GaInZnO4 (R3m), Pb replacing Zn (Pb_Zn) / HSE06 hybrid DFT (remark: a charge may not be stable) / zero-phonon transition energy for hole capture by the q = +1 defect 2.04 eV / Franck–Condon shift for hole capture at charge +1 1.02 eV / mean energy of the phonons coupled to hole capture by a centre of charge +1 63 meV / lower-bound estimate of the Huang–Rhys parameter S for hole trapping in charge state +1 16.0 / classical nonradiative hole-trapping barrier (defect charge +1 before capture) 0.26 eV / luminescence band maximum for radiative capture of a hole by the defect with charge +1 1.02 eV
2H-WSe2, Er replacing W (Er_W) / DD-RSH-CAM (remark: the carriers may be the host's own; this method missed its lab check on levels) / zero-phonon transition energy for electron capture by the q = 0 defect 1.08 eV / reorganisation energy λ for electron capture by a centre of charge 0 0.02 eV / luminescence peak if a centre of charge 0 captures an electron radiatively 1.06 eV / emission FWHM at 300 K for electron capture in charge state 0 0.08 eV